Ru2PdAl3 (Cmmm) by r2SCAN -> volume-normalised absorption cross-section of a small spherical particle in water over 400–700 nm 16 μm²/μm³, volume-normalised absorption cross-section of a small spherical particle in water over 700–1350 nm 7.7 μm²/μm³
hexagonal HfZr8 (P6/mmm, no. 191) by r2SCAN -> volume-normalised absorption cross-section of a small spherical particle in water over 400–700 nm 11 μm²/μm³, volume-normalised absorption cross-section of a small spherical particle in water over 700–1350 nm 4.5 μm²/μm³
monoclinic Ba5Ru2O9(O2) (C2/c, no. 15) by r2SCAN -> C46 2.9 GPa
triclinic Mg2CrTa2O8 (P-1, no. 2) by r2SCAN+U -> minimum tantalum–oxygen bond distance d_min 1.82 Å, minimum magnesium–oxygen bond distance d_min 1.98 Å, minimum chromium–oxygen bond distance d_min 2.00 Å